Simulation summary

crystal	system	method	remark	smallest-magnitude principal value of the ⁶⁹Ga hyperfine tensor [MHz]	intermediate-magnitude principal value of the ⁶⁹Ga hyperfine tensor [MHz]	largest-magnitude principal value of the ⁶⁹Ga hyperfine tensor [MHz]
gallium nitride	pair made of a Mn-on-Ga substitution and a S-on-N substitution (Mn_Ga–S_N), charge 0, spin 5/2, about Cs symmetry, nucleus: Ga with 4 N at 1.90 to 1.96 Å, 3.22 Å from the atom with the most spin, mean of 2 alike	hybrid DFT (HSE06)	the isotropic part lacks core polarization	10.7	11.4	13.1